Calculated properties

Task: estimate the r2SCAN on HSE06 geometries result for a nickel substitutional in diamond cubic elemental silicon (#227) (charge -2, spin 1, about C3v symmetry, nucleus: Si with 1 Ni at 2.26 Å and 3 Si at 2.35 to 2.37 Å, 2.26 Å from the atom with the most spin, mean of 3 alike).
Answer: Voronoi spin population of the atom 0.155 electrons